Q: What does DFT (LDA) give for CCu3Se (Pmmm)?
A: The D(E) averaged from about 0.2 eV below to about 0.2 eV above EF is 0.653 states/eV per atom.

Q: What does WC give for hcp cobalt metal (P63/mmc)?
A: The D(E) averaged from about 0.2 eV below to about 0.2 eV above EF is 0.847 states/eV per atom, the spin polarization P close to the Fermi level is -62.67 % and the highest spin moment of any atom is 1.657 μB.
In experiments on it, the ordered moment is 1.72 μB (for Co, 0 K, neutron diffraction).

Q: What does DFT-PBE give for La4InSnSi4 (P4/m)?
A: The D(E) averaged from about 0.2 eV below to about 0.2 eV above EF is 0.458 states/eV per atom.

Q: What does DFT-PBEsol give for Co2NiPtSi4 (Pm) (+2.4% strain along the [010] axis, no transverse cell relaxation)?
A: The D(E) averaged from about 0.2 eV below to about 0.2 eV above EF is 0.221 states/eV per atom, the strain-induced change in total energy is 5.094 meV atom⁻¹ and the uniaxial stress (+ tensile, − compressive) is 5.869 GPa.

Task: estimate the DFT-r2SCAN result for BaCaNb2O6 (P4/mmm) (uniaxial strain ∥ [100]: +2.25%).
Answer: D(E) averaged from about 0.2 eV below to about 0.2 eV above EF 0.251 states/eV per atom, strain-induced change in total energy 5.196 meV atom⁻¹ and uniaxial stress (+ tensile, − compressive) 5.776 GPa

Task: estimate the AM05 result for MgIn (P4/mmm) (-1% biaxial strain in the (110) plane).
Answer: D(E) averaged from about 0.2 eV below to about 0.2 eV above EF 0.387 states/eV per atom, Fermi-surface average of vF 13.14 10⁵ m/s, strain-induced change in total energy 1.510 meV atom⁻¹ and average in-plane stress (tensile positive) -1.012 GPa

Task: estimate the DFT-r2SCAN result for Cu2InSb (P-6m2).
Answer: D(E) averaged from about 0.2 eV below to about 0.2 eV above EF 0.300 states/eV per atom and Fermi-surface average of vF 10.03 10⁵ m/s

Q: What does DFT-PBEsol give for cubic perovskite barium ruthenium trioxide (uniaxial strain ∥ [111]: +2%) (remark: doubtful)?
A: The D(E) averaged from about 0.2 eV below to about 0.2 eV above EF is 0.699 states/eV per atom and the highest spin moment of any atom is 0.622 μB.

Task: estimate the PW91 result for MoS4Zr (P-6m2) (uniaxial strain ∥ [0001]: +1.6%) (remark: doubtful).
Answer: D(E) averaged from about 0.2 eV below to about 0.2 eV above EF 0.153 states/eV per atom

Task: estimate the rev-vdW-DF2 result for C2SiSn3 (P3m1).
Answer: D(E) averaged from about 0.2 eV below to about 0.2 eV above EF 0.320 states/eV per atom

Q: What does DFT-PBE give for Co2Fe3 (I4/mmm) ((001) biaxial strain, ε = +0.75%)?
A: The D(E) averaged from about 0.2 eV below to about 0.2 eV above EF is 0.608 states/eV per atom, the spin polarization P close to the Fermi level is -54.05 % and the highest spin moment of any atom is 2.793 μB.

Task: estimate the DFT-PBEsol result for L21 Co2FeIn (3 GPa) (remark: doubtful).
Answer: D(E) averaged from about 0.2 eV below to about 0.2 eV above EF 0.319 states/eV per atom and spin polarization P close to the Fermi level 29.75 %

Q: What does DFT-PBE give for Al2FeRh (Fm-3m) (remark: doubtful)?
A: The D(E) averaged from about 0.2 eV below to about 0.2 eV above EF is 0.618 states/eV per atom.

Task: estimate the PBE+SOC result for Al5CuW2 (P4/mmm) (remark: doubtful).
Answer: D(E) averaged from about 0.2 eV below to about 0.2 eV above EF 0.128 states/eV per atom

Task: estimate the DFT-r2SCAN result for cubic rhenium(VI) oxide (remark: doubtful).
Answer: D(E) averaged from about 0.2 eV below to about 0.2 eV above EF 0.219 states/eV per atom

Task: estimate the LAK result for Pt6GaPb (P4/mmm) (+1.5% biaxial strain in the (100) plane).
Answer: D(E) averaged from about 0.2 eV below to about 0.2 eV above EF 0.496 states/eV per atom

Task: estimate the vdW-DF result for AgLaNi (P-6m2).
Answer: D(E) averaged from about 0.2 eV below to about 0.2 eV above EF 0.720 states/eV per atom, Fermi-surface average of vF 3.432 10⁵ m/s, stiffness matrix element C11 80.05 GPa, stiffness matrix element C12 95.20 GPa, stiffness matrix element C13 45.31 GPa and stiffness matrix element C33 73.76 GPa

Q: What does DFT-PBEsol give for HfMoN2 (P-6m2) ((0001) biaxial strain, ε = +1.5%)?
A: The D(E) averaged from about 0.2 eV below to about 0.2 eV above EF is 0.633 states/eV per atom, the Fermi-surface average of vF is 3.060 10⁵ m/s, the strain-induced change in total energy is 7.176 meV atom⁻¹ and the average in-plane stress (tensile positive) is 7.504 GPa.

Q: What does DFT-PBEsol give for CoGe2Pt3Si2 (Pm) (at the lattice parameters of CoNi3Ge2Si2)?
A: The D(E) averaged from about 0.2 eV below to about 0.2 eV above EF is 0.232 states/eV per atom.

Task: estimate the DFT-r2SCAN result for Fe3Mn3Si2 (P-6m2).
Answer: D(E) averaged from about 0.2 eV below to about 0.2 eV above EF 0.831 states/eV per atom, spin polarization P close to the Fermi level 14.11 % and highest spin moment of any atom 2.150 μB

Task: estimate the DFT-PBEsol result for Li2Zn (P6/mmm).
Answer: D(E) averaged from about 0.2 eV below to about 0.2 eV above EF 0.438 states/eV per atom

Q: What does DFT-PBE give for PtPbSTe (R3m)?
A: The D(E) averaged from about 0.2 eV below to about 0.2 eV above EF is 0.401 states/eV per atom and the Fermi-surface average of vF is 6.918 10⁵ m/s.

Task: estimate the DFT-PBE result for cubic CaMoO3.
Answer: D(E) averaged from about 0.2 eV below to about 0.2 eV above EF 0.350 states/eV per atom

Task: estimate the DFT-PBEsol result for B2CoNi (Amm2) ((001) biaxial strain, ε = -1.5%).
Answer: D(E) averaged from about 0.2 eV below to about 0.2 eV above EF 0.492 states/eV per atom, Fermi-surface average of vF 3.530 10⁵ m/s and strain-induced change in total energy 5.785 meV atom⁻¹

Q: What does WC give for B2LiZn (P-6m2) (6 GPa)?
A: The D(E) averaged from about 0.2 eV below to about 0.2 eV above EF is 0.145 states/eV per atom.

Q: What does DFT-r2SCAN give for Mg2AgCd (Fm-3m) (+2% uniaxial strain along [111])?
A: The D(E) averaged from about 0.2 eV below to about 0.2 eV above EF is 0.256 states/eV per atom and the Fermi-surface average of vF is 13.23 10⁵ m/s.

Q: What does PBE+D3(BJ) give for S2Se2VW (P3m1) (at the lattice parameters of TaWS2Se2)?
A: The D(E) averaged from about 0.2 eV below to about 0.2 eV above EF is 0.284 states/eV per atom, the spin polarization P close to the Fermi level is -48.68 % and the highest spin moment of any atom is 0.784 μB.

Q: What does DFT (LDA) give for Ti4C3N (Pm-3m) (on the lattice of Hf4C3N)?
A: The D(E) averaged from about 0.2 eV below to about 0.2 eV above EF is 0.292 states/eV per atom.

Q: What does DFT-r2SCAN give for C2TiV (P4/mmm)?
A: The D(E) averaged from about 0.2 eV below to about 0.2 eV above EF is 0.418 states/eV per atom and the Fermi-surface average of vF is 4.505 10⁵ m/s.

Q: What does DFT-PBEsol give for WGe2 (I4/mmm)?
A: The D(E) averaged from about 0.2 eV below to about 0.2 eV above EF is 0.283 states/eV per atom and the Fermi-surface average of vF is 4.640 10⁵ m/s.

Q: What does PBE+D3(BJ) give for CuF4Ga (Cmmm) (remark: doubtful)?
A: The D(E) averaged from about 0.2 eV below to about 0.2 eV above EF is 0.230 states/eV per atom.

Q: What does DFT (LDA) give for hcp osmium ((11-20) biaxial strain, ε = +1%)?
A: The D(E) averaged from about 0.2 eV below to about 0.2 eV above EF is 0.598 states/eV per atom, the Fermi-surface average of vF is 7.976 10⁵ m/s, the strain-induced change in total energy is 7.978 meV atom⁻¹ and the average in-plane stress (tensile positive) is 9.278 GPa.